ZnK₆Se₄ (No. 186), at 1 GPa
functional: r2SCAN meta-GGA
directionally averaged hole effective mass (harmonic mean): 1.130 mₑ

In₂Cu₃ScO₆ (No. 12)
functional: DFT (PBEsol)
remark: doubtful
directionally averaged hole effective mass (harmonic mean): 3.308 mₑ

zinc-blende GaP (No. 216), -1% uniaxial strain along [110]
functional: r2SCAN meta-GGA
directionally averaged hole effective mass (harmonic mean): 0.247 mₑ
total energy per atom referenced to zero strain: 1.023 meV/atom
uniaxial normal stress (compression negative): -1.540 GPa
measured: unstrained GaP (F-43m): hole mass = 0.6 m_e (weighted average)

LaScAl2O6 (R32)
functional: DFT (PBE)
directionally averaged hole effective mass (harmonic mean): 0.975 mₑ

chalcopyrite GaAgSe₂, on the lattice of NaGaSe2
functional: r2SCAN meta-GGA
directionally averaged hole effective mass (harmonic mean): 0.233 mₑ

Mg3HgSeSTe2 (P3m1)
functional: DFT (PBEsol)
directionally averaged hole effective mass (harmonic mean): 0.213 mₑ

ordered PbZr₀.₅Ti₀.₅O₃ (No. 123)
functional: DFT (PBE)
directionally averaged hole effective mass (harmonic mean): 0.419 mₑ

ordered Hf₀.₂₅Zr₀.₇₅O₂ (No. 115)
functional: DFT (PBE)
remark: doubtful
directionally averaged hole effective mass (harmonic mean): 1.564 mₑ

Sr2HfSnO6 (C2/m)
functional: DFT (PBE)
remark: doubtful
directionally averaged hole effective mass (harmonic mean): 2.101 mₑ

ScNbO4 (Pmn21)
functional: PBE+rVV10L
directionally averaged hole effective mass (harmonic mean): 2.317 mₑ

ordered Mg₀.₂₅Cd₀.₇₅S₀.₃₇₅Se₀.₆₂₅ (No. 8), +2% biaxial strain in the (001) plane
functional: DFT (PBE)
directionally averaged hole effective mass (harmonic mean): 0.341 mₑ
total energy per atom referenced to zero strain: 4.153 meV/atom
⟨σ_∥⟩ (tension positive): 1.295 GPa

Ca2TiGeN4 (I-4), -3% biaxial strain in the (001) plane, other dimensions held
functional: DFT (PBEsol)
remark: doubtful
directionally averaged hole effective mass (harmonic mean): 2.149 mₑ
total energy per atom referenced to zero strain: 28.62 meV/atom